Computed values

reaction Rh(CH2CHCHCH2)(Cp)* → Rh(CH2CHCHCH2)* + (Cp)* on Rh(111) precovered with 12.7 H per nm², 1.57 nm² cell
functional: harmonic transition-state theory on RPBE//rev-vdW-DF2
remark: may be too fast, as any rise to the separated fragments isn't counted
log10 of the reaction probability per collision from the gas (300 °C, if the layer doesn't block it): -9.6

zinc-blende InP [F-43m], N on P's site next to a vacancy of P, charge 0, spin 1/2, about C1 symmetry, nucleus: P with 4 In at 2.54 to 2.63 Å, 6.3 Å from the atom with the most spin
functional: PBEsol on HSE06 geometries
remark: this charge is never the stable one
net spin on the atom (in its Voronoi cell): 0.011 electrons

amorphous InGaZnO$_{4}$ surface with OH at an areal density of 6.9 nm⁻², O atom (in C8H19N2OW; bonded to H and W; accepting an H bond from O) of the adsorbed product of the step O-W(NtBu)2(NMe2)* + H2O → O-W(NtBu)2(OH)* + HNMe2 (earlier: W(NtBu)2(NMe2)2 binds at O-H and loses NMe2 as HNMe2), coverage 0.86 per nm²
functional: HSE06 ΔSCF on r²SCAN+rVV10 geometries
remark: its lab check passed, but had no case like this; one small patch, and a learned potential made the glass; the surface is metastable, as it has a lower form; the product may have lower forms
core-level O 1s binding energy (from the vacuum level of the adsorbate-free surface, calibrated to one measured line): 536.61 eV
core-level O 1s binding-energy shift (relative to the substrate's own line): 2.08 eV

bare Pt(111), C atom (in C11H10Co2O5; bonded to H, C and Co, and to Pt of the surface) of the adsorbed product of the step CCTBA → CO* + C11H10Co2O5* (CCTBA dissociates at its Co-C bond), coverage 0.94 per nm²
functional: r²SCAN on r²SCAN+rVV10 geometries
remark: the program warned about the relaxation's electronic state; the product may have lower forms
Bader charge of C (ground state): -0.29 e
Bader charge of C (with the core hole, counting its charge): -1.19 e
adsorbate's gain of Bader electrons with the core hole (which overstates the charge transfer): 1.03

HfO$_{2}$($\bar{1}$11) (monoclinic, fluorinated, 18.3 F/nm²), one impact of a neutral 75 eV Ar atom, incident along the normal, aimed at a point 0.1 Å from the highest atom, which is F, on a line that passes 0.08 Å from F 1.8 Å above the top and 0.69 Å from Hf at the top, slab at 0 K
functional: RPBE molecular dynamics
remark: not checked against measurements; the slab relaxed to another structure in this functional; one trajectory, not a mean
number of the slab's bonds left broken (between the atoms that remain, after relaxing): 28
number of new bonds in the slab (between the atoms that remain, after relaxing): 14

SrF2(111), reaction Sr* + 2 F* + SiI4(g) → Sr vacancy + SrFI(g) + SiFI3(g) at a top Sr atom (originally bonded to 7 F), 1.29 nm² cell
functional: ωB97M-V//r²SCAN+rVV10
remark: r2SCAN+rVV10 missed its lab check on which materials etch
overall reaction energy per atom removed: 5.79 eV

fourth transition state in the aqueous cleavage of the Ti-N bond of Ti(OH)3-NHTi(OH)3 (a cluster model of the oxidised surface of a nitride of Ti) by H2O2 (keeping its O-O bond), 3 further explicit waters, etchant at 1 mol/L, a path on which the metal first binds the new group; at this point: Ti-N breaks and H transfer
functional: ωB97M-V/SMD//B3LYP-D4
Ti-N Wiberg bond order (bond to the leaving group): 0.07
intrinsic atomic orbital charge on the central Ti: 1.46 e
intrinsic atomic orbital charge on the leaving N: -0.92 e

TiN(111) covered by 2/3 ML O + 1/3 ML OH, both on the N sites that continue the bulk lattice, C atom (in C12H35HfN4; bonded to 3 H and C; one of 4 alike) of reacted Hf(NEtMe)4 (turned into C12H35HfN4 (with H3 from the slab, on O)), coverage 0.62 per nm²
functional: RPBE ΔSCF on r²SCAN+rVV10 geometries
remark: not checked against measurements; an idealized termination; other products may be lower; the hole is probably overscreened in this small cell
core-level C 1s binding-energy shift (relative to C bonded to 3 H and C in gaseous Hf(NEtMe)4, after adding the adsorbate-free surface's work function): -0.39 eV